Computed values

1. CdSb<sub>2</sub>O<sub>6</sub> (space group P-31m, No. 162), start: r²SCAN: G0W0@r2SCAN lowest direct E<sub>g</sub>^QP (G0W0 from r2SCAN) 4.35 eV, difference between the direct and fundamental band gaps (G0W0 from r2SCAN) 0.30 eV
2. Ca(SCN)2 (space group C2/m), start: r²SCAN: G0W0@r2SCAN lowest direct E<sub>g</sub>^QP (G0W0 from r2SCAN) 5.59 eV, difference between the direct and fundamental band gaps (G0W0 from r2SCAN) 0.27 eV
3. HgCdSiTe<sub>4</sub> (space group Pc, No. 7): G0W0@r2SCAN lowest direct E<sub>g</sub>^QP (G0W0 from r2SCAN) 1.61 eV
4. KSn2F5 (space group I4/mmm), start: r²SCAN: G0W0@r2SCAN lowest direct E<sub>g</sub>^QP (G0W0 from r2SCAN) 5.56 eV, difference between the direct and fundamental band gaps (G0W0 from r2SCAN) 0.00 eV